{"formula": "alpha-Al₂O₃", "sg": "R3̄c", "case": "interstitial O neighboring La at the Al position, charge +2, spin 1, about C1 symmetry, nucleus: O with 4 Al at 1.86 to 2.02 Å, 4.81 Å from the atom with the most spin", "xc": "r2SCAN on HSE06 geometries", "remark": "in a test radical the isotropic part was over 25% off the all-electron value", "isotropic part of the ¹⁷O hyperfine tensor [MHz]": -12.4, "¹⁷O dipolar hyperfine coupling T (A∥ = a_iso + 2T) [MHz]": -9.99}
{"formula": "monoclinic HfO₂", "case": "Si at the Hf position neighboring S at the O position, charge -1, spin 1/2, on the O site with 4 Hf at a mean 2.20 Å, about C1 symmetry, nucleus: O with 4 Hf at 2.13 to 2.34 Å, 5.01 Å from the atom with the most spin", "xc": "r2SCAN on HSE06 geometries", "remark": "this charge is never the stable one; in a test radical the isotropic part was over 25% off the all-electron value", "isotropic part of the ¹⁷O hyperfine tensor [MHz]": -8.41, "¹⁷O dipolar hyperfine coupling T (A∥ = a_iso + 2T) [MHz]": -1.73}
{"formula": "monoclinic ZrO2", "sg": "P21/c", "case": "Ga on Zr's site next to N on O's site, charge +3, spin 1/2, on the O site with 3 Zr at a mean 2.09 Å, about C1 symmetry, nucleus: O with 1 N at 1.29 Å and 2 Zr at 2.18 to 2.43 Å, 1.29 Å from the atom with the most spin", "xc": "PBEsol on HSE06 geometries", "isotropic part of the ¹⁷O hyperfine tensor [MHz]": -9.87, "¹⁷O dipolar hyperfine coupling T (A∥ = a_iso + 2T) [MHz]": -40.3, "¹⁷O NQCC [MHz]": -10.9, "local spin population from Voronoi analysis [electrons]": 0.241}
{"formula": "HfZrO4", "sg": "Pc", "case": "N on O's site next to N on O's site, polar orthorhombic phase, Hf and Zr in alternate (001) planes, charge +3, spin 1/2, on the O site with 2 Hf and 1 Zr at a mean 2.11 Å and the O site with 2 Hf and 2 Zr at a mean 2.19 Å, about C1 symmetry, nucleus: O with 1 Hf at 2.01 Å and 2 Zr at 2.05 to 2.13 Å, 2.89 Å from the atom with the most spin", "xc": "PBEsol on HSE06 geometries", "isotropic part of the ¹⁷O hyperfine tensor [MHz]": -6.25, "¹⁷O dipolar hyperfine coupling T (A∥ = a_iso + 2T) [MHz]": -2.67, "local spin population from Voronoi analysis [electrons]": 0.017}
{"formula": "beta-Ga₂O₃", "case": "Mg at the Ga position neighboring C at the O position, charge 0, spin 1/2, on the O site with 3 Ga at a mean 1.91 Å and the Ga site with 6 O at a mean 2.00 Å, about C1 symmetry, nucleus: O with 1 C at 1.42 Å and 2 Ga at 1.91 to 2.17 Å, 1.42 Å from the atom with the most spin", "xc": "HSE06", "isotropic part of the ¹⁷O hyperfine tensor [MHz]": -16.7, "¹⁷O dipolar hyperfine coupling T (A∥ = a_iso + 2T) [MHz]": -22.8, "¹⁷O NQCC [MHz]": -7.50, "η": 0.54, "local spin population from Voronoi analysis [electrons]": 0.125, "s-orbital spin population in the atom's PAW sphere [electrons]": 0.003}